formula & symmetry & system & functional & remark & result \\
\hline
acid dissociation [Ni(C6H5O2)(H2O)4]⁺ ⇌ [Ni(C6H4O2)(H2O)4] + H⁺ in water & - & ligand, in any protonation state: catecholate & ωB97M-V/SMD//B3LYP-D4 with no outer waters and a literature proton hydration energy & this method missed its lab check; the method's mean absolute error on like measurements is 4.1 log units; a structure keeps a stray imaginary mode & acidity constant pK_a at 25 °C 5.1; standard Gibbs free energy of reaction at 25 °C 29.2 kJ/mol \\
solid Ga(C5H7O3)3 (C5H7O3 has SMILES COC(=O)C=C(C)[O-]) & - & hypothetical molecular crystal, P-1, primitive cell containing 2 f.u., structure prototype: the Al analog & r2SCAN-D4//rev-vdW-DF2 & the same calculation in rev-vdW-DF2 missed its lab check on differences between like compounds & E_sub (no ZPE or thermal corrections) 135.7 kJ/mol; enthalpy of sublimation at 298 K, estimated as the static sublimation energy minus 2RT 130.8 kJ/mol; static sublimation energy (D4 dispersion term only) 79.0 kJ/mol \\
*CNH → *CN + *H over Ni(111) & - & - & RPBE//rev-vdW-DF2 & - & E_TS − E_IS, with the adsorbed reactant as initial state 1.18 eV \\
low-cristobalite SiO2 (101) facet terminated by single silanols at 4.9/nm² & - & N atom (in C3H9AlNO; bonded to 2 H and Al; accepting an H bond from O) of the adsorbed product of the step O-AlMe(OiPr)* + NH3 → O-Al(NH2)(OiPr)* + CH4 (earlier: AlMe2(OiPr) monomer binds at O-H and loses Me as CH4), coverage 0.61 × 10¹⁴ cm⁻² & PBEsol ΔSCF on r2SCAN+rVV10 geometries & not checked against measurements; the product may have lower forms & XPS chemical shift of N 1s vs. N bonded to 3 H in NH3(g) -1.45 eV \\
gas-phase TS connecting the reactants SiCl3(CH2CH2CH3) and cyclo[OSiH2OSiH2OSiH2] with the product SiCl2(CH2CH2CH3)(OSiH2OSiH2OSiH2Cl) & - & singlet path; second reactant: a molecular model of a siloxane ring of three Si; surface modeled: silica & ωB97X-D3(BJ) & - & breaking Si–Cl bond length 2.99 Å; Mayer bond order of the scissile silicon–chlorine bond 0.14; breaking Si–O bond length 2.00 Å; Mayer bond order of the scissile silicon–oxygen bond 0.48; length of the developing silicon–oxygen bond 1.70 Å; Mayer's bond order for the nascent silicon-oxygen bond 0.93 \\
W & Im-3m & La on W's site at the top of the slip by 1/2[11-1] on (112) & r²SCAN & - & net atomic charge of La from Bader analysis, site nearest the fault plane 0.67 e; nearest-neighbor distance of La on the site nearest the fault plane 2.781 Å; Bader charge on La in the bulk-like region far from the fault 0.44 e; nearest-neighbor distance of La far from the fault 2.785 Å; defect relaxation volume away from the fault, in the bulk-like region 7.8 Å³ \\
diamond cubic Si & Fd-3m & Zn on Si's site next to interstitial F, charge 0, spin 1/2, about Cs symmetry, nucleus: Si with 4 Si at 2.35 to 2.36 Å, 5.77 Å from the atom with the most spin & r2SCAN on HSE06 geometries & the isotropic part lacks core polarization & isotropic ²⁹Si hyperfine parameter A_iso -10.7 MHz; A_dip(²⁹Si) (A∥ = A_iso + 2A_dip) -1.91 MHz \\
gas-phase reaction MgCl(hmds) → MgCl + hmds & - & hmds: bis(trimethylsilyl)amido & a collision-limit estimate on CCSD(T)//PBE0-D3(BJ) & not checked against measurements & common logarithm of an upper bound on the high-pressure-limit rate constant in s⁻¹ at 200 °C -26.3; common logarithm of an upper bound on the high-pressure-limit rate constant in s⁻¹ at 300 °C -18.4; common logarithm of an upper bound on the high-pressure-limit rate constant in s⁻¹ at 400 °C -12.9 \\
Cu2O(100) with 5.6 bridging OH/nm² (model of native copper oxide) & - & reaction [C6H6N]* + MoCl5 → Cl* + [C6H6N]MoCl4 at a full inhibitor layer of aniline (bound by aniline + OH* → C6H6N* + H2O; 4.2 per nm²), at a gas pressure of 10 Pa, in a 1.43 nm² simulation cell & transition-state theory on rev-vdW-DF2//r2SCAN+rVV10 & not checked against measurements; a surface atom is drawn up, over an unknown barrier; from a constrained structure, not a true saddle; in the adsorbed product the ligand only bridges to the surface; its electronic state is in doubt; other bonds change too; with estimated vibrations & log10 of the backward rate constant (s⁻¹) at 400 °C 6.4 \\
amorphous In-Ga-Zn-O (In:Ga:Zn = 2:1:1) & - & O atom (bonded to 2 In and 2 Zn; 2.83 Å from the defect) at interstitial H (charge -1; as a hydroxyl; nearest metals Ga at 2.3 Å, Zn at 2.5 Å, In at 2.7 Å, In at 2.8 Å and Zn at 2.8 Å) & r²SCAN & such values missed their lab check; a learned potential made the glass; it may ionize in a larger cell; metals trap two of the electrons, and in HSE06 such forms are almost never as stable as charge +1; includes a lasting rearrangement of the glass & C_Q(¹⁷O) -2.35 MHz; quadrupolar asymmetry 0.22 \\
gallium(III) arsenide & F-43m, cubic & Tl_Ga at the (111) intrinsic stacking fault, defect charge 0, its bulk site taken as zero & HSE06 on r2SCAN geometries (VASP) & not checked against measurements & segregation energy in a hexagonally stacked layer 0.4 Å from the fault centre towards the cation face -0.032 eV; site energy at 2.9 Å from the fault center toward the anion face (hexagonal stacking) -0.025 eV \\
otherwise H-covered Si(001)-2×1 & - & reaction CH3* + H* → CH4(g) (recombinative desorption) at neighbouring atoms of two dimers in one row (Si-CH3 and Ge-H), 2.36 nm² cell & r2SCAN+rVV10 & not checked against measurements; a state with two lone dangling bonds may have a lower, spin-polarized form & energy change of reaction, final state = separated products 1.79 eV; reaction energy ΔE before by-product desorption, products adsorbed 1.68 eV; energy cost of desorbing the gaseous product from the surface 0.11 eV \\
gas-phase ion-pair formation e⁻ + CoCl2(OMe2) → CoCl(OMe2)⁺ + Cl⁻ + e⁻ & - & - & B2GP-PLYP-D3(BJ)//ωB97X-D3(BJ) & not checked against measurements & 0 K thermochemical threshold energy 7.36 eV \\
free-standing slab model of the (110) surface of polar orthorhombic Pmn2_1 HfO2 containing 5 cation layers & - & indexing cell 3.4 × 5.1 × 3.8 Å, biaxial strain: +1.5%, adsorbates: none & r2SCAN+rVV10 & not checked against measurements; the k-mesh can miss a band edge & depth of the bulk conduction band minimum below the mean vacuum level of the two faces 3.21 eV \\
Ti-substituted ZrO2 with the tetragonal P42/nmc structure and an Ti cation fraction of 6.25% & - & in-plane cell vectors of the polar phase's (111) plane scaled by +3% biaxial strain, own orientation of lowest energy, one special quasi-random Zr30Ti2O64 cell & r2SCAN+rVV10 & the tetragonal cell is distorted, and is tetragonal only on average & mass per unit volume 5.825 g/cm³; effective phonon frequency of the polar modes 214 cm⁻¹ \\
clean Ru(0001) & - & reaction HfCp(NMe2)3 → C11H22HfN3* + H* (by C-H scission; HfCp(NMe2)3 = (cyclopentadienyl)tris(dimethylamido)hafnium) at a full inhibitor layer of benzenethiol (bound by PhSH → C6H5* + S* + ½ H2; 1.9 per nm²), at a gas pressure of 10 Pa, in a 1.57 nm² simulation cell & transition-state theory on rev-vdW-DF2//r2SCAN+rVV10 & not checked against measurements; a product has no bond to the surface, and might desorb; the inhibitors move aside, over an unknown barrier; with estimated vibrations & log10 of the backward rate constant (s⁻¹) at 250 °C 5.0 \\
4H-silicon carbide & P6_3mc, hexagonal & V_C–P_C, 4H polytype, charge 0, spin 1/2, on the hexagonal site of C and the quasi-cubic site of C, about Cs symmetry, nucleus: Si with 4 C at 1.88 to 1.89 Å, 3.11 Å from the atom with the most spin, mean of 2 alike & PBEsol on HSE06 geometries & this charge is never the stable one; the isotropic part lacks core polarization & isotropic ²⁹Si hyperfine parameter A_iso -11.1 MHz; A_dip(²⁹Si) (A∥ = A_iso + 2A_dip) -0.78 MHz \\
polar o-Hf0.5Zr0.5O2 with 12.5% of the cations replaced by Cr and 3.12% of the O sites left vacant as compensation & - & zero pressure, one Hf14Zr14Cr4O62 SQS & r2SCAN+rVV10 & - & mass per unit volume 7.804 g/cm³; effective phonon frequency of the polar modes 306 cm⁻¹ \\
Ni_6 on NH-terminated TiN(111), NH filling every site of the next N layer & - & lowest-energy isomer identified, without surface reaction & r2SCAN+rVV10 & this method missed its lab check; a larger cell may hold a lower, longer shape; rests on an intact structure that is metastable against reacting with the surface; an idealized termination & cluster binding energy per atom vs. separated adatoms on the surface (positive = bound) 0.06 eV; E_(N−1) + E_1 − E_N (adsorbed clusters and isolated adatom) 0.17 eV; per-atom energy with the bulk metal as zero 1.83 eV; E_b = (E_slab + n E_atom − E_cluster/slab)/n 3.02 eV; splitting energy into 4-atom + 2-atom adsorbed clusters 0.22 eV; splitting energy into 3-atom + 3-atom adsorbed clusters -2.25 eV \\
H-loss channel forming SiH3CH2CH2SiH2⁻ in DEA to gaseous (CH2SiH3)2 & - & parent molecule: 1,4-disilabutane & CCSD(T)//ωB97X-D3(BJ) & not checked against measurements & 0 K thermochemical threshold energy 2.50 eV \\
reaction TiBr4(g) + SiH2Cl2(g) → Ti(SiHCl2)Br3(g) + HBr(g) & - & - & ωB97M-V//ωB97X-D3(BJ) & - & quantum tunnelling correction factor at 100 °C from the Eckart model for the highest transition state 1.1; quantum tunnelling correction factor at 200 °C from the Eckart model for the highest transition state 1.1; quantum tunnelling correction factor at 300 °C from the Eckart model for the highest transition state 1.1; quantum tunnelling correction factor at 400 °C from the Eckart model for the highest transition state 1 \\
an isolated pair of neutral Mn and Rb atoms & - & lowest electronic state found, the interaction energy over the bare nuclei's repulsion & scalar-relativistic r2SCAN & not checked against measurements & screening function φ(1.2 Å) 0.00447; screening function φ(1.3 Å) 0.00323; screening function φ(1.4 Å) 0.00233; screening function φ(1.5 Å) 0.00171; screening function φ(1.6 Å) 0.00127; screening function φ(1.8 Å) 0.000724 \\
the gas-phase dissociation SiEt(NMe2)3 → Si(NMe2)3 + C2H5 & - & - & PBE0-D3(BJ)//ωB97X-D3(BJ) & not checked against measurements & energy required to break the bond at T = 0 K 3.55 eV \\
In-Ga-O in the amorphous phase (In:Ga at. ratio 1:5) & - & O atom (bonded to 3 Ga; 2.88 Å from the defect) at an O vacancy holding one H (charge +1; as H on metal; the missing O was bonded to 1 In and 2 Ga; nearest metals Ga at 1.8 Å, In at 2.2 Å, Ga at 2.3 Å, Ga at 3.4 Å and Ga at 3.7 Å) & LAK on r2SCAN geometries & such values missed their lab check; a learned potential made the glass & C_Q(¹⁷O) 4.77 MHz \\